First-principles data

With BEEF-vdW, we obtain for KNaMg$_{2}$P$_{2}$ (P4mm) a cell volume per atom of 23.7 Å³ per atom.